{"formula": "low-density amorphous structure of InGaZnO4 at 4.75 grams per cubic centimetre", "case": "O atom (neighbours Ga at 1.84 Å (which has 4 O), Zn at 1.94 Å (4 O), In at 2.14 Å (5 O)), melt-quench model no. 1, without defects, 1 eV smearing, energy calibration from the experimental ZnO peak position", "xc": "r²SCAN with half a core hole", "remark": "such values missed their lab check; a learned potential made the glass", "O K-edge XANES onset energy at σ = 0.25 Mb [eV]": 531.63, "O K-edge XAS centroid (528–548 eV) [eV]": 538.88, "O K-edge XAS peak position (1st of 5 peaks) [eV]": 533.8, "energy of the 2nd of 5 peaks in the O K-edge XANES [eV]": 536.0, "O K-edge absorption peak energy (3rd of 5 peaks) [eV]": 538.5, "energy position of peak 4 of 5 in the O K-edge X-ray absorption near-edge structure [eV]": 543.3}